Calculated properties

When In3GaAsPSb2 in #8 is calculated with DFT (LDA), the E_mix (ref. In3GaAs2Sb2 and In3GaP2Sb2, both Cm) is -1.088 meV atom⁻¹.